Simulation summary

Formula; Space group; Theory; Result
Zr2RuPdSb2; I-42d, tetragonal; r2SCAN; "distance to the convex hull 0.0 meV/atom; cohesive energy of the solid 5.39 eV per atom; density ρ 8.29 g/cm³; formation energy with SOC -0.912 eV per atom"
CsNa2PSe4; I-42m; r²SCAN+rVV10; "electron effective mass mn* (density of states) 0.73 m₀; effective DOS Nc (T = 300 K) 1.6e+19 per cm³; energy separation between the two lowest conduction bands 1.93 eV; hole effective mass 2.1 m₀; valence band DOS mass 2.6 m₀; effective DOS Nv (T = 300 K) 1.1e+20 per cm³"
Zr2NiRuBi2; I-42d, tetragonal; r2SCAN; "mh* (ab plane) 0.68 m₀; hole effective mass along the c axis 0.59 m₀"
VW2Mo5; I4/mmm, tetragonal; r2SCAN; "modulus of rigidity 129 GPa; elastic modulus (E) 334 GPa; Poisson ratio (ν) 0.30; density ρ 12.1 g/cm³; bulk modulus 277 GPa; A^U 0.17"
ScAg2Ga2; R-3m, rhombohedral; r2SCAN; "optical reflectivity R at 450 nm 51 %; optical reflectivity R at 550 nm 54 %; optical reflectivity R at 633 nm 56 %; optical reflectivity R at 650 nm 57 %"
Cu2InSnSe4; I-42m; r²SCAN+rVV10; "unscreened free-electron (Drude) plasma energy 2.00 eV; minimum principal-axis bare plasma energy ħω_p,min 1.27 eV; ħω of the lowest plasmon 0.66 eV; interband transition threshold 0.87 eV; energy width of the transparent range above the plasmon 0.21 eV; solar-weighted absorptance of an optically thick sample 70 %"
La2Ni9Ga; Cmmm, orthorhombic; r2SCAN; bulk modulus B0 143 GPa
CuMn2O4 (copper manganite); Imma, orthorhombic; r²SCAN+U; "effective DOS Nv (T = 300 K) 7.8e+19 per cm³; ΔE to next VB (same spin) 0.09 eV; energy spacing ΔE between the α- and β-spin valence-band tops 0.38 eV"
Na2Cd3Br8; C2/m; r²SCAN+rVV10; E_f -1.2 eV per atom
RbOH (rubidium hydroxide); Cmc21, orthorhombic; r2SCAN; electron band mass 0.42 m₀
CoGe2 (cobalt digermanide); C2/m, monoclinic; r2SCAN; "400–700 nm absorption cross section per volume of a sphere in water in the small-particle limit 8.4 μm²/μm³; 700–1350 nm absorption cross section per volume of a sphere in water in the small-particle limit 4.1 μm²/μm³"
VRhIrZn; Pmm2, orthorhombic; r2SCAN; volume per atom 14 Å3/atom